Computed values

We ran SOGGA11-X on delafossite AgAlO₂ (R-3m) (-0.75% axial strain in the [1-100] direction) and found that its calculated direct band gap is 6.281 eV.

We ran r2SCAN on zirconium nickel phosphide (ZrNi₂P₂) (I4/mmm) and found that its DOS near EF (about ±0.2 eV) is 0.338 states/eV per atom.

We ran PBEsol on ordered Zn₀.₂Hg₀.₈Se (I-4) and found that its modulus of rigidity (Hill average) is 16.54 GPa, its Young's modulus E in the Hill approximation is 45.00 GPa, its elastic stiffness constant C11 is 71.30 GPa, its elastic stiffness constant C12 is 42.10 GPa, its elastic stiffness constant C13 is 47.79 GPa and its elastic stiffness constant C33 is 66.35 GPa.

When yttrium indium scandium telluride (YIn₃Sc₄Te₄) (I4mm) is calculated with PBEsol, the V/N is 26.6 A^3/atom.

When sodium lithium strontium selenide (NaLi₃Sr₂Se₄) (Cm) is calculated with r2SCAN, the orientationally averaged electronic relative permittivity εr,∞ is 4.255 and the zero-frequency electronic refractive index (directional average) is 2.063.

When Ti₂Mo₂Ru intermetallic (I4/mmm) is calculated with PBEsol, the DOS near EF (about ±0.2 eV) is 0.481 states/eV per atom, the modulus of rigidity (Hill average) is 110.7 GPa, the Young's modulus E in the Hill approximation is 284.7 GPa, the elastic stiffness constant C11 is 429.9 GPa, the elastic stiffness constant C12 is 113.7 GPa and the elastic stiffness constant C13 is 128.3 GPa.

We ran PBEsol on InAl₃B₂Sb₆ (P3m1) and found that its elastic stiffness constant C44 is 24.35 GPa, its Poisson's ratio νH in the Hill approximation is 0.297, its hardness (Vickers, empirical estimate) is 4.078 GPa, its speed of sound (longitudinal, polycrystalline) is 4.297 km/s, its transverse wave speed cT in a polycrystalline solid is 2.310 km/s and its elastic-constant Debye temperature TD is 259.5 K.

When HfTiCu intermetallic (P4/mmm) is calculated with PET-OMat-S (machine-learned potential), the lowest optical phonon frequency at Γ (imaginary shown as negative) is 69.59 1/cm.